Within RPBE on r2SCAN geometries, rhodium diffusion by exchange with a vacancy in Al (Fm-3m, cubic) (substituting for Al, as a complex with a vacant Al site) (remark: the same calculation in r2SCAN missed its lab check on differences between solutes) is found to have an activation energy for diffusion including vacancy formation, thermal equilibrium vacancies of 1.86 eV and a diffusion activation energy at constant vacancy concentration of 1.31 eV. Ruthenium vacancy (Vac_Ru) diffusion in intermetallic Ru2Al3 (I4/mmm, tetragonal) (self-diffusion, μ limits set by elemental reference phases or by vacancy formation energy reaching zero, no competing compounds included) was studied in RPBE on r2SCAN geometries (remark: the same calculation in r2SCAN missed its lab check; diffusion in real samples may be far faster), where its diffusion activation energy at the equilibrium vacancy concentration under Ru-rich conditions equals 5.18 eV and its diffusion activation energy at the equilibrium vacancy concentration under Al-rich conditions equals 3.50 eV. Silver diffusion by exchange with a vacancy in RuSi (ruthenium silicide) (Pm-3m, cubic) (Si-site species + V_Si pair, chemical-potential range cut off by elemental precipitation or spontaneous vacancies, stability against other compounds not imposed) was studied in optB86b-vdW on r2SCAN geometries (remark: the same calculation in r2SCAN missed its lab check; may not be converged with the cell's size; diffusion in real samples may be far faster), where its diffusion activation energy at the equilibrium vacancy concentration under Ru-rich conditions equals 2.39 eV and its diffusion activation energy at the equilibrium vacancy concentration under Si-rich conditions equals 3.00 eV. Hafnium diffusion by exchange with a vacancy in intermetallic NiAl (Pm-3m, cubic) (initial Hf substitution on the Ni sublattice with an Ni vacancy, most stable pair places Hf on an Al site, chemical-potential bounds set by the pure elements or zero vacancy formation energy, no other compounds considered) was studied in optB86b-vdW on r2SCAN geometries (remark: the same calculation in r2SCAN missed its lab check; an upper bound; diffusion in real samples may be far faster), where its diffusion activation energy at the equilibrium vacancy concentration under Ni-rich conditions equals 3.22 eV and its diffusion activation energy at the equilibrium vacancy concentration under Al-rich conditions equals 2.16 eV. Niobium diffusion by exchange with a vacancy in Ta2C (tantalum carbide) (P-3m1, trigonal) (Ta-site species + V_Ta pair, chemical-potential range cut off by elemental precipitation or spontaneous vacancies, stability against other compounds not imposed) was studied in r2SCAN (remark: this method missed its lab check; diffusion in real samples may be far faster), where its diffusion activation energy at the equilibrium vacancy concentration under Ta-rich conditions equals 8.58 eV and its diffusion activation energy at the equilibrium vacancy concentration under C-rich conditions equals 7.48 eV. Osmium diffusion by exchange with a vacancy in V2AlC (vanadium aluminum carbide) (P63/mmc, hexagonal) (substituting for Al, as a complex with a vacant Al site) was studied in r2SCAN (remark: this method missed its lab check; diffusion in real samples may be far faster), where its Q with thermal equilibrium vacancies (relative to bulk Al) equals 4.36 eV. Gallium diffusion by exchange with a vacancy in Zr (P63/mmc, hexagonal) (substituting for Zr, as a complex with a vacant Zr site) was studied in optB86b-vdW on r2SCAN geometries (remark: the same calculation in r2SCAN missed its lab check on differences between solutes), where its activation energy for diffusion including vacancy formation, thermal equilibrium vacancies equals 3.02 eV and its diffusion activation energy at constant vacancy concentration equals 0.85 eV. Pd migration by the vacancy mechanism in ScAl (Pm-3m) (on Al's site, paired with a vacancy of Al, rich limits set by the pure elements or spontaneous vacancies, ignoring other compounds) was studied in PBEsol on r2SCAN geometries (remark: the same calculation in r2SCAN missed its lab check; the whole cell distorts, so it may depend on the cell's size; an upper bound; diffusion in real samples may be far faster), where its diffusion activation energy at the equilibrium vacancy concentration under Sc-rich conditions equals 3.01 eV and its diffusion activation energy at the equilibrium vacancy concentration under Al-rich conditions equals 3.94 eV. Within optB86b-vdW on r2SCAN geometries, zirconium diffusion by exchange with a vacancy in RhSi (rhodium silicide) (Pnma, orthorhombic) (substitutional on the Rh site, paired with a Rh vacancy, b < a < c setting, chemical potentials limited by the elemental phases or spontaneous vacancy formation, competing compounds neglected) (remark: the same calculation in r2SCAN missed its lab check; may not be converged with the cell's size; an upper bound; diffusion in real samples may be far faster) is found to have a diffusion activation energy at the equilibrium vacancy concentration under Rh-rich conditions of 4.91 eV and a diffusion activation energy at the equilibrium vacancy concentration under Si-rich conditions of 3.34 eV. Molybdenum vacancy (Vac_Mo) diffusion in intermetallic Mo3Al (Pm-3n, cubic) (self-diffusion, μ limits set by elemental reference phases or by vacancy formation energy reaching zero, no competing compounds included) was studied in r2SCAN (remark: this method missed its lab check; an upper bound; diffusion in real samples may be far faster), where its diffusion activation energy at the equilibrium vacancy concentration under Mo-rich conditions equals 6.89 eV and its diffusion activation energy at the equilibrium vacancy concentration under Al-rich conditions equals 6.54 eV. Within RPBE on r2SCAN geometries, vanadium diffusion by exchange with a vacancy in Mo2C (molybdenum carbide) (Pbcn, orthorhombic) (on the Mo site, paired with a V_Mo, axes a < c < b, rich limits from the pure elements or spontaneous vacancy formation, competing phases ignored) (remark: the same calculation in r2SCAN missed its lab check; a structure wasn't relaxed in its final electronic state; diffusion in real samples may be far faster) is found to have a diffusion activation energy at the equilibrium vacancy concentration under Mo-rich conditions of 4.99 eV and a diffusion activation energy at the equilibrium vacancy concentration under C-rich conditions of 4.72 eV. Rhenium diffusion by exchange with a vacancy in TiB2 (titanium boride) (P6/mmm, hexagonal) (Ti-site species + V_Ti pair, chemical-potential range cut off by elemental precipitation or spontaneous vacancies, stability against other compounds not imposed) was studied in PBEsol on r2SCAN geometries (remark: the same calculation in r2SCAN missed its lab check; may not be converged with the cell's size; diffusion in real samples may be far faster), where its diffusion activation energy at the equilibrium vacancy concentration under Ti-rich conditions equals 12.10 eV and its diffusion activation energy at the equilibrium vacancy concentration under B-rich conditions equals 8.72 eV. Hafnium diffusion by exchange with a vacancy in Mo3Si (molybdenum silicide) (Pm-3n, cubic) (Mo-site species + V_Mo pair, chemical-potential range cut off by elemental precipitation or spontaneous vacancies, stability against other compounds not imposed) was studied in optB86b-vdW on r2SCAN geometries (remark: the same calculation in r2SCAN missed its lab check; diffusion in real samples may be far faster), where its diffusion activation energy at the equilibrium vacancy concentration under Mo-rich conditions equals 5.13 eV and its diffusion activation energy at the equilibrium vacancy concentration under Si-rich conditions equals 4.72 eV. Within RPBE on r2SCAN geometries, silicon diffusion by exchange with a vacancy in intermetallic RuAl (Pm-3m, cubic) (initial Si substitution on the Ru sublattice with an Ru vacancy, most stable pair places Si on an Al site, chemical-potential bounds set by the pure elements or zero vacancy formation energy, no other compounds considered) (remark: the same calculation in r2SCAN missed its lab check; diffusion in real samples may be far faster) is found to have a diffusion activation energy at the equilibrium vacancy concentration under Ru-rich conditions of 2.45 eV and a diffusion activation energy at the equilibrium vacancy concentration under Al-rich conditions of 1.18 eV. Within optB86b-vdW on r2SCAN geometries, tantalum diffusion by exchange with a vacancy in W (Pm-3n, cubic) (substituting for W, as a complex with a vacant W site) (remark: the same calculation in r2SCAN missed its lab check on differences between solutes) is found to have an activation energy for diffusion including vacancy formation, thermal equilibrium vacancies of 6.50 eV and a diffusion activation energy at constant vacancy concentration of 2.89 eV. Rhenium diffusion by exchange with a vacancy in C1 N1 Ti2 (I41/amd, tetragonal) (alloy with ordered site occupancy, diffusing atom at a Ti lattice site, forming a pair with a missing Ti atom) was studied in r2SCAN (remark: this method missed its lab check; diffusion in real samples may be far faster), where its Q with thermal equilibrium vacancies (relative to bulk Ti) equals 9.58 eV. W migration by the vacancy mechanism in PtAl2 (Fm-3m) (on Al's site, paired with a vacancy of Al, rich limits set by the pure elements or spontaneous vacancies, ignoring other compounds) was studied in PBEsol on r2SCAN geometries (remark: the same calculation in r2SCAN missed its lab check; diffusion in real samples may be far faster), where its diffusion activation energy at the equilibrium vacancy concentration under Pt-rich conditions equals 2.80 eV and its diffusion activation energy at the equilibrium vacancy concentration under Al-rich conditions equals 4.10 eV. Sb migration by the vacancy mechanism in ZrSi2 (Cmcm) (on Si's site, paired with a vacancy of Si, axes c < a < b, rich limits set by the pure elements or spontaneous vacancies, ignoring other compounds) was studied in optB86b-vdW on r2SCAN geometries (remark: the same calculation in r2SCAN missed its lab check; diffusion in real samples may be far faster), where its diffusion activation energy at the equilibrium vacancy concentration under Zr-rich conditions equals 0.68 eV and its diffusion activation energy at the equilibrium vacancy concentration under Si-rich conditions equals 1.69 eV. Iron diffusion by exchange with a vacancy in intermetallic RuTi (Pm-3m, cubic) (Ru-site species + V_Ru pair, chemical-potential range cut off by elemental precipitation or spontaneous vacancies, stability against other compounds not imposed) was studied in RPBE on r2SCAN geometries (remark: the same calculation in r2SCAN missed its lab check; an upper bound; diffusion in real samples may be far faster), where its diffusion activation energy at the equilibrium vacancy concentration under Ru-rich conditions equals 6.40 eV and its diffusion activation energy at the equilibrium vacancy concentration under Ti-rich conditions equals 4.91 eV. Within RPBE on r2SCAN geometries, Sb migration by the vacancy mechanism in Ti2AlC (P63/mmc) (on Al's site, paired with a vacancy of Al) (remark: the same calculation in r2SCAN missed its lab check; diffusion in real samples may be far faster) is found to have a Q with thermal equilibrium vacancies (relative to bulk Al) of 3.40 eV. Within optB86b-vdW on r2SCAN geometries, Ir migration by the vacancy mechanism in NbN (P-6m2) (on Nb's site, paired with a vacancy of Nb, rich limits set by the pure elements or spontaneous vacancies, ignoring other compounds) (remark: the same calculation in r2SCAN missed its lab check; diffusion in real samples may be far faster) is found to have a diffusion activation energy at the equilibrium vacancy concentration under Nb-rich conditions of 5.73 eV and a diffusion activation energy at the equilibrium vacancy concentration under N-rich conditions of 3.06 eV. Potassium diffusion by exchange with a vacancy in TiSi2 (titanium silicide) (Fddd, orthorhombic) (at a Si lattice site with a paired Si vacancy, cell axes ordered a < b < c, rich limits bounded by the pure elements or by spontaneously forming vacancies, no competing compounds included) was studied in RPBE on r2SCAN geometries (remark: the same calculation in r2SCAN missed its lab check; diffusion in real samples may be far faster), where its diffusion activation energy at the equilibrium vacancy concentration under Ti-rich conditions equals 1.82 eV and its diffusion activation energy at the equilibrium vacancy concentration under Si-rich conditions equals 2.60 eV.